Calculated properties

* NaI (space group Fm-3m), -1.5% uniaxial strain along [111]: r2SCAN reciprocal of the direction-averaged inverse hole effective mass 0.856 m_0, strain-induced change in total energy 0.618 meV per atom, axial stress under uniaxial loading (tensile positive) -0.312 GPa
* InGa4AlN6 (space group P3m1), -2% uniaxial strain along [0001]: revPBE reciprocal of the direction-averaged inverse hole effective mass 0.679 m_0
* Ag2In2GeS6 (space group Cc): LDA reciprocal of the direction-averaged inverse hole effective mass 0.890 m_0
* 8H-SiC (space group P63mc), +0.8% uniaxial strain along [1-100]: PBE reciprocal of the direction-averaged inverse hole effective mass 0.624 m_0, strain-induced change in total energy 0.933 meV per atom, axial stress under uniaxial loading (tensile positive) 3.621 GPa [measured: unstrained SiC (6H, P63mc): hole mass 1 m_e (single overall value)]
* YInN2 (space group R-3m): r2SCAN reciprocal of the direction-averaged inverse hole effective mass 0.655 m_0
* tetragonal SrWO4, +3.6% uniaxial strain along [001], other dimensions held: mBJ reciprocal of the direction-averaged inverse hole effective mass 3.175 m_0
* SnWO5 (space group Pm), +0.5% biaxial strain in the (001) plane: PBE (remark: doubtful: the gap is so narrow that the bands may be inverted) reciprocal of the direction-averaged inverse hole effective mass 2.201 m_0
* K4ZnP2 (space group C2221), +1.5% biaxial strain in the (001) plane: PBEsol (remark: doubtful) reciprocal of the direction-averaged inverse hole effective mass 4.338 m_0
* Pb3ZnSe4 (space group P3m1): PBE reciprocal of the direction-averaged inverse hole effective mass 0.505 m_0
* InGa3Al2P6 (space group Cm): PBEsol reciprocal of the direction-averaged inverse hole effective mass 0.239 m_0
* WMo3O8 (space group P-6m2), +1% uniaxial strain along [1-100]: LDA reciprocal of the direction-averaged inverse hole effective mass 0.521 m_0
* B2PN (space group P-4m2), -2.4% biaxial strain in the (001) plane: PBE reciprocal of the direction-averaged inverse hole effective mass 0.248 m_0, strain-induced change in total energy 16.41 meV per atom, average in-plane stress (σ_xx + σ_yy)/2 (tensile > 0) -12.72 GPa
* KO3Br (space group R3m), -1% biaxial strain in the (0001) plane: PBE+D3 reciprocal of the direction-averaged inverse hole effective mass 1.784 m_0, strain-induced change in total energy 0.598 meV per atom, average in-plane stress (σ_xx + σ_yy)/2 (tensile > 0) -0.482 GPa
* Ca3PbF8 (space group Cmmm): PBE (remark: doubtful) reciprocal of the direction-averaged inverse hole effective mass 4.554 m_0
* SnGeSi3 (space group Cm): vdW-DF-cx reciprocal of the direction-averaged inverse hole effective mass 0.142 m_0
* Pb2BiTaO6 (space group Amm2), -1% biaxial strain in the (001) plane: PBEsol reciprocal of the direction-averaged inverse hole effective mass 0.653 m_0, strain-induced change in total energy 1.390 meV per atom, average in-plane stress (σ_xx + σ_yy)/2 (tensile > 0) -1.304 GPa